DFT results

## CaCu5K5O6 (C2/m)
r2SCAN+U results
net spin moment: 0.0 μB per atom

## Bi2Cs2PbSn (P2_12_12_1)
HSE06 hybrid DFT results
theoretical minimum direct band gap: 1.63 eV
theoretical band gap with SOC: 1.34 eV

## TiTaRe2 (R-3m), (11-20) surface
DFT (PBEsol) results
work function: 4.8 eV

## SrAl2GeO6 (R-3)
r2SCAN meta-GGA results
net spin moment: 0.0 μB per atom

## IrLaPt2Si (P4mm)
r2SCAN meta-GGA results
ΔEf: -1.0 eV/atom

## L12 Mg3In (Pm-3m), (110) surface
r2SCAN meta-GGA results
work function: 3.8 eV

## Bi2CaTe3Y2 (P4/nmm)
r2SCAN+rVV10 results
ΔEf: -1.4 eV/atom

## CsF3V (Pm-3m)
harmonic phonons (r2SCAN, with PBEsol+U's Born charges) results
lowest zone-centre optical mode frequency calculated with r2SCAN (negative if imaginary): 125 cm^-1
r2SCAN maximum zone-center phonon frequency without the nonanalytic correction: 355 cm^-1
DFT (r2SCAN) frequency of the lowest-lying period-doubling lattice mode (imaginary taken as negative): 77 cm^-1
frequency of the leading phonon instability in r²SCAN (negative, 0 if no mode is unstable): 0 cm^-1
highest frequency in the r²SCAN phonon dispersion: 453 cm^-1
average phonon frequency ⟨ω⟩ calculated with r2SCAN: 220 cm^-1

## Al5CsGe5O20Tl4 (P-4)
HSE06 hybrid DFT results
theoretical minimum direct band gap: 4.82 eV
volumetric mass density: 4.43 g/cc
decomposition energy ΔEd (compound minus competing phases): -4 meV/atom

## N2PSm (Pmmn)
full matrix elements in PBEsol, on HSE06's bands results
mobility of holes computed using the full matrix elements: 36 cm² V⁻¹ s⁻¹

## beta-FeP4 (C2/c)
r2SCAN meta-GGA results
shear modulus of elasticity: 126 GPa
elastic modulus: 294 GPa

## KNi2CoO6 (C2/c)
r2SCAN+U results
average volume per atom: 13 Å3/atom

## Al4As4SeZn (R3m)
TASK results
theoretical Eg^dir − Eg (TASK): 0.55 eV

## AgLiTe (F-43m), carriers: holes, per-atom: 0.1
r2SCAN meta-GGA results
superconducting critical temperature Tc at a hole concentration of 0.1 per atom in r2SCAN: 0.0 K
superconducting critical temperature Tc at a hole doping of 0.1 per atom (anisotropic theory, r2SCAN): 0.0 K
electron-phonon coupling strength calculated with r2SCAN at a hole concentration of 0.1 per atom: 0.24
Allen–Dynes log-average phonon frequency (0.1 holes/atom, r2SCAN): 10.8 meV

## IrPt2 (P4/nmm)
r2SCAN+rVV10 results
volumetric mass density: 21.82 g/cc
cohesive energy per atom: 6.60 eV/atom
electronic density of states at the Fermi level N(EF): 1.136 per eV per atom

## (001)-oriented Pd2Zn surface (I4/mmm)
DFT-LDA results
work function: 5.3 eV

## RbPd5Sb3 (Cmcm)
r2SCAN meta-GGA results
electron velocity at the Fermi level: 4.24 10⁵ m/s

## rocksalt SY
r2SCAN meta-GGA results
RMS Fermi velocity vF,rms: 9.23 10⁵ m/s
unscreened plasma frequency along a: 6.93 eV
b-axis plasma energy ħω_p: 6.93 eV
c-axis plasma frequency: 6.93 eV

## CuBe4AlO6 (R-3m)
r2SCAN+U results
bulk modulus B0: 211 GPa

## PdSi64 (P-43m)
r2SCAN meta-GGA results
net spin moment: 0.0 μB per atom

## B6NbTiV (P-6m2), spin-orbit: if heavy
r2SCAN meta-GGA results
ρ(300 K) for 8 nm × 8 nm wire (r2SCAN, SOC-corrected where applicable): 19.3 micro-ohm cm

## IPbTe4Tl3Zr (P4_1)
r2SCAN+rVV10 results
bulk modulus B0: 25 GPa

## Cu2O3Pd2 (I4_1/amd), temperature: 300
Boltzmann equation in PET-MAD, on a structure that the potential relaxed and DFT didn't results
ratio of coherences' conductivity κC to total lattice thermal conductivity at 300 K (Boltzmann equation, machine-learned force field): 2.67 %
four-phonon scattering rate normalized to the total rate for heat-carrying phonons at 300 K (BTE with MLP force constants): 13.8 %
phonon mean-free-path at a normalised accumulated thermal conductivity of 0.5 at 300 K (Peierls–Boltzmann equation, ML interatomic potential): 40.1 nm
BTE-calculated a-axis lattice thermal conductivity κL at T = 300 K using a machine learning potential (MLP): 14.69 W m⁻¹ K⁻¹
κ_lat along the b axis at 300 K from the phonon Boltzmann equation with a machine-learned potential: 14.69 W m⁻¹ K⁻¹
c-axis lattice thermal conductivity at 300 K from the Boltzmann transport equation with a machine-learned potential: 10.86 W m⁻¹ K⁻¹

## F2H5Mg4NO8 (P1)
r2SCAN+rVV10 results
average volume per atom: 11 Å3/atom